At the r²SCAN level, Fe1 Ir3 Y2 (R-3m) shows a volume of 17.5 Å³/atom.

According to r²SCAN, Ir1 K1 O3 (Cmcm) has a largest atomic moment of 0.32 μB, a magnetisation of 0.00 T and a lead of parallel spins over the best other order of -10 meV per magnetic atom.

At the HSEsol level, Cs1 O3 Ti1 Tl1 (P21/m) shows a density of 6.12 g/cm³ and an energy above competing phases of 25 meV/atom.

At the PBEsol level, K3In7Cl10 (P1) shows a volume of 32.7 Å³/atom.

According to r²SCAN+rVV10, NaCaUCl6 (P3) has a largest atomic moment of 2.74 μB, a magnetisation of 0.00 T and a lead of parallel spins over the best other order of -2.7 meV per magnetic atom.

At the r²SCAN level, Al5 Ni1 Y3 (P-62m) shows a density of 4.24 g/cm³, a cohesive energy of 4.48 eV/atom and a states at Fermi level of 0.283 per eV per atom.

At the PBE level, Ba1 O3 Se1 (P21/c) shows a volume of 19.3 Å³/atom.

According to r²SCAN+rVV10, Ta2CN2 (R-3m) has an energy of formation of -0.81 eV/atom.